Calculated properties

[r²SCAN] Ca₂SiF₈(010) slab (#12), top layer 2 F, then Ca₂SiF₄: empty surface states below conduction bottom = 0.41 eV, tensile surface stress averaged over directions = 0.5 N/m
[r²SCAN] TiP2S6 (Fdd2), (100) surface, ending in half a plane of S over S, P, half a plane of S and Ti: empty surface states below conduction bottom = 0.12 eV, tensile surface stress averaged over directions = 0.2 N/m
[r2SCAN+U] double perovskite TaCrSr₂O₆(111) slab, top layer half a plane of Cr, then SrO₃: empty surface states below conduction bottom = 0.89 eV, tensile surface stress averaged over directions = -1.6 N/m
[r²SCAN] Sr₄LiSi₄N₈F(110) slab (#104), top layer half a plane of N, then Si: empty surface states below conduction bottom = 0.45 eV, tensile surface stress averaged over directions = -0.5 N/m
[r2SCAN+rVV10] PbCs₄O₄(101) slab (#14), top layer 2 O, then O: empty surface states below conduction bottom = 0.14 eV, tensile surface stress averaged over directions = -0.4 N/m
[r2SCAN+U] V₂Gd₅O₁₂(100) slab (#5), top layer 2 Gd, then 4 O: empty surface states below conduction bottom = 0.23 eV, tensile surface stress averaged over directions = 0.1 N/m
[r²SCAN] Ba3LaIrO6 (R-3c), (01-12) surface, ending in half a plane of BaLa over O (remark: The ionisation energy lies outside the usual range, so it may be wrong): empty surface states below conduction bottom = 1.70 eV, tensile surface stress averaged over directions = 0.5 N/m
[r²SCAN] InPS₄(100) slab (#82), top layer S, then S and InP: empty surface states below conduction bottom = 0.41 eV, tensile surface stress averaged over directions = -0.3 N/m
[r²SCAN] Sr3ZnPtO6 (R-3c), (11-20) surface, ending in 2 Sr over 2 O: empty surface states below conduction bottom = 0.73 eV, tensile surface stress averaged over directions = 1.2 N/m
[r²SCAN] NbSr₂Li₃N₄(011) slab (#58), top layer Li, then Li and N: empty surface states below conduction bottom = 0.50 eV, tensile surface stress averaged over directions = 0.9 N/m
[r2SCAN+rVV10] SbPO₄(001) slab (#11), top layer Sb, then 2 O: empty surface states below conduction bottom = 0.29 eV, tensile surface stress averaged over directions = 0.2 N/m
[r²SCAN] Lu₄Ba₃O₉(0001) slab (#155), top layer Lu, then 3 O: empty surface states below conduction bottom = 2.49 eV, tensile surface stress averaged over directions = -2.2 N/m
[r2SCAN+rVV10] C₂₄H₂₆Cd₂N₄O₁₀(010) slab (#2), top layer H (out of HO), then H (out of CH₂O₂), CH (out of CH₂), H (out of CH₂), Cd, CHO₂ (out of CH₂O₂), O (out of HO) and HN: empty surface states below conduction bottom = 0.14 eV, tensile surface stress averaged over directions = 0.2 N/m
[r²SCAN] Cu₂SiS₃(110) slab (#36), top layer CuSiS₂, then Cu₂S₂: empty surface states below conduction bottom = 0.12 eV, tensile surface stress averaged over directions = 0.0 N/m
[r2SCAN+U] nickelpicromerite (K₂Ni(SO₄)₂·6H₂O), (102̄) facet, top layer half a plane of H, then half a plane of H and H: empty surface states below conduction bottom = 0.21 eV, tensile surface stress averaged over directions = 0.4 N/m
[r²SCAN] DyAgSe2 (I41md), (100) surface, ending in DyAgSe2 over DyAgSe2 (remark: 4f levels left out): empty surface states below conduction bottom = 0.16 eV, tensile surface stress averaged over directions = 1.6 N/m